We ran r²SCAN on Lu$_4$Pb$_2$C (space group I4/mmm) and found that its modulus of elasticity in shear is 50 GPa and its elastic modulus is 122 GPa.

When Ag2CdGeSe4 (space group I-4) is calculated with r²SCAN, the modulus of elasticity in shear is 13 GPa and the elastic modulus is 37 GPa.

When Ca$_4$Bi$_2$O$_9$ (space group P$\bar{3}$c1) is calculated with r²SCAN, the modulus of elasticity in shear is 50 GPa and the elastic modulus is 131 GPa.

We ran r²SCAN on MgMnB$_2$O$_5$ (space group P$\bar{1}$) and found that its modulus of elasticity in shear is 52 GPa and its elastic modulus is 136 GPa.

When Mg$_3$Au$_4$Zn (space group Im$\bar{3}$m) is calculated with r²SCAN, the modulus of elasticity in shear is 28 GPa and the elastic modulus is 77 GPa.

We ran r²SCAN on ZrVO4 (space group P2/c) and found that its modulus of elasticity in shear is 99 GPa and its elastic modulus is 260 GPa.

We ran r²SCAN on MgHgSe2 (space group I-42d) and found that its modulus of elasticity in shear is 15 GPa and its elastic modulus is 42 GPa.

We ran r²SCAN on NiCoAs$_2$S$_2$ (space group P2$_1$) and found that its modulus of elasticity in shear is 87 GPa and its elastic modulus is 211 GPa.

When CuAlTeS (space group I2$_1$2$_1$2$_1$) is calculated with r2SCAN+rVV10, the modulus of elasticity in shear is 30 GPa and the elastic modulus is 80 GPa.

When BiSbTe$_3$ (space group R3m) is calculated with r2SCAN+rVV10, the modulus of elasticity in shear is 19 GPa and the elastic modulus is 47 GPa.

We ran r2SCAN+rVV10 on Sr3RhZn3 (space group C2/m) and found that its modulus of elasticity in shear is 14 GPa and its elastic modulus is 38 GPa.

When Y2Se (space group Cmcm) is calculated with r2SCAN+rVV10, the modulus of elasticity in shear is 39 GPa and the elastic modulus is 97 GPa.

We ran r²SCAN on AlPO$_4$ (space group I$\bar{4}$) and found that its modulus of elasticity in shear is 24 GPa and its elastic modulus is 52 GPa. In experiments on AlPO4 (berlinite, P3121), the shear modulus is 33 GPa (298 K, isotropic average, constant electric field).

We ran r²SCAN on Cu$_2$PS$_4$ (space group I$\bar{4}$2m) and found that its modulus of elasticity in shear is 17 GPa and its elastic modulus is 47 GPa.

We ran r2SCAN+rVV10 on Hf$_4$GaC$_2$ (space group Cmcm) and found that its modulus of elasticity in shear is 120 GPa and its elastic modulus is 293 GPa.

We ran r²SCAN on ScNi3B2 (space group Imma) and found that its modulus of elasticity in shear is 122 GPa and its elastic modulus is 310 GPa.